Simulation summary

Crystal & Symmetry & Case & Theory & Remark & Surface energy σ [J/m^2] \\
\hline
Pt$_3$Si$_4$(111) surface & C2/m, #12 & - & DFT-r2SCAN & perhaps lowered by a distortion & 1.11 \\
Li$_3$Rh$_2$Bi$_2$(0001) surface & R$\bar{3}$m, #166 & - & DFT-r2SCAN & - & 0.41 \\
AuGe$_{32}$Si$_{31}$(310) surface & P$\bar{4}$3m, #215 & - & DFT-r2SCAN & - & 1.38 \\
Al2SiS & I-42d & (102) surface & DFT-r2SCAN & - & 0.88 \\
Ra2CuScO4 & P4/mmm & (001) surface & DFT-r2SCAN & - & 1.28 \\
La3Zn11 & Immm & (103) surface & r²SCAN+rVV10 & - & 1.25 \\
Sc2Cu17 & R-3m & (21-31) surface & DFT-r2SCAN & - & 1.60 \\
ScIn3Al8Sb12 & P1 & (1-32) surface & DFT-r2SCAN & - & 0.59 \\